Computed values

Formula & Symmetry & Theory & Wavelength (dip in reflectance) [nm] & Reflectance (dip in reflectance) [%] \\
\hline
orthorhombic Ni1 Sn6 Tm2 & Cmmm & r²SCAN & 460 & 54 \\
YPdB4 & I4/mmm & r²SCAN & 440 & 36 \\